* GaAs in F-43m, Ni on Ga's site at the As core of the 30° Shockley partial, Burgers vector 1/6⟨112⟩, line along ⟨110⟩, glide plane (111), core structure: glide set, with its core atoms paired along the line, one defect per 16.0 Å of line: r2SCAN meta-GGA (remark: not checked against measurements) charge transition level ε(0/-1) in the bulk, relative to the VBM 0.29 eV
* zinc telluride in F-43m, Cl_Te substitutional defect at a 30° Shockley partial with Zn core, Burgers vector 1/6⟨112⟩, line along ⟨110⟩, glide plane (111), core structure: glide set, unreconstructed, one defect per 17.3 Å of line: HSE06 on r²SCAN geometries (remark: not checked against measurements; includes the potential of a charged line, which depends on the cell) Fermi level above the bulk VBM at which the defect at the core changes between charge states +1 and -1 0.96 eV
* aluminum arsenide in F-43m, Cu_i at the As core of the perfect 60° dislocation, Burgers vector 1/2⟨110⟩, line along ⟨110⟩, glide plane (111), core structure: glide set, with a 5/7 ring and a single period, one defect per 16.1 Å of line: HSE06 on r²SCAN geometries (remark: not checked against measurements; includes the potential of a charged line, which depends on the cell) Fermi level above the bulk VBM at which the defect at the core changes between charge states +1 and -1 1.56 eV
* SiC in P63mc, N on C's site at the C core of the basal 90° Shockley partial, 4H polytype, Burgers vector 1/3⟨1-100⟩, line along ⟨11-20⟩, glide plane (0001), core structure: glide set, with the single-period reconstruction, one defect per 12.3 Å of line: r2SCAN meta-GGA (remark: not checked against measurements) Fermi level above the bulk VBM at which the defect at the core changes between charge states +1 and 0 0.98 eV, Fermi level above the bulk VBM at which the defect at the core changes between charge states 0 and -1 1.49 eV
* indium phosphide in F-43m, vacancy on the In sublattice at the In core of the perfect 60° dislocation, Burgers vector 1/2⟨110⟩, line along ⟨110⟩, glide plane (111), core structure: glide set, with a 5/7 ring and a single period, one defect per 16.7 Å of line: r2SCAN meta-GGA (remark: not checked against measurements; a neighbour fills the vacancy at the core or in the bulk) charge transition level ε(+3/+1) in the bulk, relative to the VBM 0.07 eV, charge transition level ε(+1/-3) in the bulk, relative to the VBM 0.80 eV
* cadmium telluride in F-43m, In_Cd substitutional defect at a 30° Shockley partial with Cd core, Burgers vector 1/6⟨112⟩, line along ⟨110⟩, glide plane (111), core structure: glide set, unreconstructed, one defect per 18.5 Å of line: HSE06 on r²SCAN geometries (remark: not checked against measurements; includes the potential of a charged line, which depends on the cell) Fermi level above the bulk VBM at which the defect at the core changes between charge states +1 and -1 0.81 eV